DFT results

Compound & Symmetry & Case & Theory & Formation energy [eV] \\
\hline
CdHg4Zn3S8 & P3m1 & neutral Hg vacancy (site 2 of 4), 48-atom cell, from the pure elements & PBEsol & 2.08 \\